DFT-r2SCAN gives rhombohedral HgMg3Se2Te2 (space group R3m) a harmonic average of the effective mass of holes over crystal directions of 0.270 m_e.
PET-OMat-S (machine-learned potential) predicts that trigonal BeCd5S2Te4 (space group P3m1) has a bulk modulus of 41 GPa.
HSE06+D3(BJ) predicts that monoclinic C2H2Cl4 (space group P21/c) has a calculated direct band gap of 6.900 eV and a harmonic average of the effective mass of holes over crystal directions of 3.316 m_e.
DFT-HSE06 gives tetragonal LuMoO4 (space group I41/amd) a maximum atom-resolved spin moment of 0.434 μB.
DFT-r2SCAN gives monoclinic In4SiO8 (space group C2/m) a minimum first-shell distance around Si of 1.688 Å and a distance from silicon to the furthest atom in its first coordination sphere of 1.688 Å.
rVV10 gives trigonal ReSnS2Se2 (space group P-3m1) a DOS near EF (about ±0.2 eV) of 0.552 states/eV per atom, a degree of spin polarisation around EF of 58.66 % and a maximum atom-resolved spin moment of 0.753 μB.
Stillinger-Weber (force field) predicts that rhombohedral Cd3Hg5Se4Te4 (space group R3m) has a bulk modulus of 47 GPa.
DFT-PBEsol predicts that hexagonal NdZnAl (space group P-62m) has a degree of spin polarisation around EF of 69.61 % and a maximum atom-resolved spin moment of 3.150 μB.